DFT results

monoclinic Al2Te2BrCl (space group Cm) was studied in r2SCAN+rVV10, where its average volume per atom equals 32 A^3/atom. orthorhombic HfCrB4 (space group Pbam) was studied in r2SCAN meta-GGA, where its ρλ along the worst axis equals 19.9 ×10⁻¹⁶ Ω m² and its degree of transport spin polarisation equals -5 %.